[DFT-r2SCAN] hafnium iron phosphide (HfFe2P2) [No. 139]: states at the Fermi level per eV per atom of its element (Hf 5d) = 0.48, states at the Fermi level per eV per atom of its element (Fe 3d) = 0.58, states at the Fermi level per eV per atom of its element (P 3p) = 0.075
[GW (G0W0 from r2SCAN)] calcium zirconium nitride (CaZrN2) [No. 166]: computed band gap = 1.49 eV
[DFT-r2SCAN] Y2Ga2Ge [C2/m]: interband ε2 (0.5 eV) = 57, interband ε2 (0.75 eV) = 32, interband ε2 (1 eV) = 23, interband ε2 (1.25 eV) = 20, interband ε2 (1.5 eV) = 17, interband ε2 (2 eV) = 18
[DFT-r2SCAN] FeNiIr2 intermetallic [No. 119]: volume = 12.9 Å³ per atom